First-principles data

ZB gallium monoarsenide, platinum at an interstitial site, net charge 0 e / DFT-r2SCAN (remark: such values missed their lab check, which had only other elements; one k-point can split like atoms by about 0.3 eV) / initial-state Ga 2p binding-energy shift from the perfect crystal (mean over 3 atoms 2.5 Å from the defect's centre): -0.11 eV / initial-state Ga 2p binding-energy shift from the perfect crystal (one atom 3.6 Å from the defect's centre): 0.08 eV / initial-state Ga 2p binding-energy shift from the perfect crystal (mean over 3 atoms 3.7 Å from the defect's centre): -0.09 eV
rhombohedral moly disulfide, sulfur-site iodine, 3a site, CN = 3 (Mo), d_avg = 2.40 Å / DFT-HSE06 (remark: this method missed its lab check on levels) / emission width at 300 K (hole capture at charge 0): 0.19 eV
a-InGaZnO (In:Ga:Zn = 2:2:1), O atom (neighbours Ga at 1.84 Å (which has 4 O), Ga at 1.86 Å (4 O), In at 2.27 Å (5 O)), pristine structure from quench run 6, 1 eV line broadening, absolute energy scale set by the measured peak of ZnO / r2SCAN with half a core hole (remark: not checked against measurements; a learned potential made the glass) / peak cross-section of the O K-edge absorption (1st of 4 peaks): 0.97 Mb / peak cross-section of the O K-edge absorption (2nd of 4 peaks): 1.03 Mb / peak cross-section of the O K-edge absorption (3rd of 4 peaks): 0.77 Mb / peak cross-section of the O K-edge absorption (4th of 4 peaks): 0.48 Mb
H loss from Si3H8* to give SiH3SiHSiH3* and H* on the Si-terminated (111) facet of NiSi2 already carrying 15.6 Ni adatoms per nm², 1.15 nm² surface supercell / r2SCAN+rVV10//rev-vdW-DF2 (remark: the same calculation in rev-vdW-DF2 missed its lab check on clean surfaces' barriers; the surface itself rearranges; an adsorbate has partly split; an adsorbed state may be short-lived; the barrier may be far too high, as the path may not begin at the reactant's lowest pose) / reverse activation barrier from the separately adsorbed products: 0.46 eV
gaseous GaCl(OH), name: chloro(hydroxo)gallium / G0W0@ωB97X-D3(BJ)//ωB97X-D3(BJ) (remark: not checked against measurements) / binding energy of occupied level 1 (counted from the highest, with levels of like energy grouped): 9.1 eV / binding energy of occupied level 2 (counted from the highest, with levels of like energy grouped): 11.8 eV / binding energy of occupied level 3 (counted from the highest, with levels of like energy grouped): 11.9 eV / binding energy of occupied level 4 (counted from the highest, with levels of like energy grouped): 12.4 eV / binding energy of occupied level 5 (counted from the highest, with levels of like energy grouped): 13.2 eV / binding energy of occupied level 6 (counted from the highest, with levels of like energy grouped): 13.8 eV
gas-phase dissociative electron attachment e⁻ + Ta(CH2SiMe3)Cl4 → TaCl4⁻ + CH2SiMe3 / PBE0-D3(BJ)//ωB97X-D3(BJ) (remark: not checked against measurements; a ground state's spin is unsure) / thermochemical threshold energy at 0 K: 0.80 eV
gas-phase dissociative ionization e⁻ + Sb(OH)(OiPr)2 → Sb(OiPr)2 + OH⁺ + 2 e⁻ / B2GP-PLYP-D3(BJ)//ωB97X-D3(BJ) (remark: not checked against measurements) / thermochemical threshold energy at 0 K: 16.75 eV
an antiparallel bilayer of CdI2-type ZnCl2 on PtS2 sliding from AbC AcB to AbC BaC stacking, sites lettered from the bottom, anions in capitals, strained to a common lattice / HSE06-D3(BJ) on r2SCAN+rVV10 geometries (remark: not checked against measurements) / change in the electrostatic potential step (vacuum above minus below): -48.8 mV / switchable 2D polarization (half the magnitude of the change in the vertical dipole per area): 0.216 pC/m
[WO4]²⁻ + C4H6O5 ⇌ [WO2(C4H3O5)(OH)]²⁻ + H2O in water, ligand, in any protonation state: L-malate / LC-ωPBE-D3(BJ)/SMD//B3LYP-D4 with no outer waters (remark: not checked against measurements, and ωB97M-V/SMD's mean absolute error on binding constants is 9.3 log units) / log10 of the equilibrium constant at 25 °C: 15.8
clean Co(0001) surface, surface Co atom (bonded to 9 Co, and to Cl of the adsorbate; 0.1 Å above the adsorbate-free surface's top heavy atom; one of 6 alike) beside the adsorbed product of the step TiCl3* → TiCl2* + Cl* (earlier: TiCl4 dissociates at its bond to Cl), surface coverage 1.19 nm⁻² / PBEsol ΔSCF on r2SCAN+rVV10 geometries (remark: its lab check passed, but had no case like this; the product may have lower forms; about the mean of a spin-split line) / core-level Co 2p3/2 binding-energy shift (relative to the substrate's own line): -0.20 eV
(100) surface of Si0.5Ge0.5 in the 2×1 reconstruction with one H at each end of every dimer, etch step (*Ge)2(*SiH)Ge• + HCl(g) → (*Ge)2(*SiH)GeCl + H(g) (the dangling bond taking Cl from HCl), 1.22 nm² supercell / r2SCAN+rVV10 (remark: one random arrangement of the alloy) / zero-point correction to the activation barrier (from the adsorbed state): -0.15 eV / zero-point correction to the transition-state energy (relative to the separated reactants): -0.14 eV / zero-point correction to the adsorption energy before reaction: 0.02 eV / zero-point correction to the reaction energy (from the separated reactants to the separated products): -0.15 eV
Ru(0001) surface with a 1/4 ML p(2×2) oxygen adlayer in hcp hollow sites, surface Ru atom (bonded to O and 9 Ru, and to S of the adsorbate; 1.1 Å below the adsorbate-free surface's top heavy atom; one of 2 alike) beside intact adsorbed SO2, surface coverage 0.99 nm⁻² / r2SCAN+rVV10 / bond length Ru-O: 2.05 Å / shortest bond length Ru-Ru: 2.61 Å / longest bond length Ru-Ru: 2.85 Å / bond length Ru-S (to the adsorbate): 2.28 Å
gaseous IrI(CO)3, name: tricarbonyliodoiridium / G0W0@ωB97X-D3(BJ)//ωB97X-D3(BJ) (remark: not checked against measurements) / binding energy of occupied level 7 (counted from the highest, with levels of like energy grouped): 11.6 eV / binding energy of occupied level 8 (counted from the highest, with levels of like energy grouped): 15.5 eV / binding energy of occupied level 9 (counted from the highest, with levels of like energy grouped): 16.5 eV / binding energy of occupied level 10 (counted from the highest, with levels of like energy grouped): 17.0 eV / binding energy of occupied level 11 (counted from the highest, with levels of like energy grouped): 17.3 eV / binding energy of occupied level 12 (counted from the highest, with levels of like energy grouped): 18.1 eV
Al3Zr (I4/mmm), free-standing 1.94 nm thick (001) film, D023 structure, 13 atomic layers, both faces Al-terminated and cut 2.14 Å above the next Al/Zr layer / PBEsol on rescaled r2SCAN geometries (remark: not checked against measurements) / excess energy over the bulk crystal (0 K, surplus atoms referred to Al metal): 0.158 eV/atom / excess energy per nominal surface area (0 K, surplus atoms referred to Al metal): 1.43 J/m²
amorphous indium zinc oxide with an atomic In:Zn ratio of 1:3, O atom (bonded to 4 Zn at 1.88 to 1.99 Å) (the lower in coupling of 2 such), sample 6, generated by quenching, no defect introduced / r2SCAN with semicore states (remark: such values missed their lab check; a learned potential made the glass) / quadrupole coupling C_Q of ¹⁷O: -1.47 MHz
amorphous In-Ga oxide (In:Ga = 2:1), Ga atom (bonded to 5 O at 1.88 to 2.15 Å), defect-free, quenched sample 7 / LAK on r2SCAN geometries (remark: such values missed their lab check; a learned potential made the glass) / quadrupole coupling C_Q of ⁷¹Ga: 22.7 MHz
reaction Rh(acac)(cod)* → Rh(acac)* + cod* on Rh(211) precovered with 5.6 CH3 per nm², 1.78 nm² cell, acac: acetylacetonate, cod: 1,5-cyclooctadiene / harmonic transition-state theory on RPBE//rev-vdW-DF2 (remark: the layer rearranges into a higher form than its reference, and a lower one may exist; a lower path may have been missed; DFT didn't follow the whole path; may be too fast, as any rise to the separated fragments isn't counted) / log10 of the reaction probability per collision from the gas (300 °C, if the layer doesn't block it): -65.0
vacuum-separated HfO2 (001) slab containing 6 cation planes and constructed from the tetragonal structure (space group P42/nmc), indexing cell: 3.6 × 3.6 × 5.2 Å, surface substitution: 3 O by 2 N, substitutions per face: 1 per 25 Å² cell / PBEsol on r2SCAN+rVV10 geometries (remark: not checked against measurements; the film left that phase as it relaxed, and what it became depends on the search; the bare film is only metastable) / energy change from the bare film (per 3 O replaced by 2 N, taking up NH3 and giving off H2O, negative if favorable): 4.618 eV
gas-phase ligand exchange MoO2(acac)2 + AlCl3 → MoO2(acac)Cl + Al(acac)Cl2, acac: acetylacetonate / transition-state theory with Eckart tunneling on ωB97M-V//ωB97X-D3(BJ) (remark: not checked against measurements; in ωB97M-V at 300 °C it's limited by collisions, so only an upper bound; part of the path wasn't followed, so the barrier may be higher; overstated, as the saddle lies below the reactants) / log10 of the rate constant in cm³ molecule⁻¹ s⁻¹ (100 °C, high-pressure limit): -9.6 / log10 of the rate constant in cm³ molecule⁻¹ s⁻¹ (200 °C, high-pressure limit): -9.6 / log10 of the rate constant in cm³ molecule⁻¹ s⁻¹ (300 °C, high-pressure limit): -9.6 / log10 of the rate constant in cm³ molecule⁻¹ s⁻¹ (400 °C, high-pressure limit): -9.6
Ag (Fm-3m), interstitial Cl, most stable site, Cl next to 6 Ag / DFT-r2SCAN (remark: rough, from a coarse k-mesh) / relaxation volume: 32.6 Å³
[Rh(H2O)6]³⁺(aq) + C5H7O2⁻(aq) ⇌ [Rh(C5H7O2)(H2O)4]²⁺(aq) + 2 H2O, ligand, in any protonation state: acetylacetonate / r2SCAN-D4/SMD//B3LYP-D4 with 12 explicit outer waters (remark: the same calculation in ωB97M-V/SMD missed its lab check; the method's mean absolute error on like measurements is 2.9 log units) / log10 of the binding constant at 25 °C: 19.2
In2O3 in the amorphous phase, In atom (with a share of the trapped electrons; neighbours O at 2.07, 2.12, 2.17 and 2.50 Å; nearest metal In at 2.89 Å; 1.9 Å from the defect) at an O vacancy with one H 3.3 Å away (charge -1; as H on metal; the missing O was bonded to 3 In; the metals nearest to the vacant site are In at 1.4 Å, In at 1.9 Å, In at 2.3 Å, In at 3.1 Å and In at 3.8 Å) / DFT-r2SCAN (remark: a learned potential made the glass; metals trap two of the electrons, and in HSE06 such forms are almost never as stable as charge +1) / gain of s electrons in the atom's sphere (relative to the same atom without the defect): 0.09
gas-phase dissociative ionization e⁻ + YH(NEtMe)2 → Y(NEtMe)2 + H⁺ + 2 e⁻ / B2GP-PLYP-D3(BJ)//ωB97X-D3(BJ) (remark: not checked against measurements) / thermochemical threshold energy at 0 K: 16.55 eV
CuBe (Pm-3m), under uniaxial tension along [110], all other stress components relaxed / DFT-r2SCAN (remark: past the first instability in r2SCAN) / volume change (at 7.5% tensile strain): 4.4 % / volume change (at 10% tensile strain): 6.1 % / volume change (at 12.5% tensile strain): 8.0 % / volume change (at 15% tensile strain): 9.9 % / volume change (at 17.5% tensile strain): 11.9 % / volume change (at 20% tensile strain): 13.9 %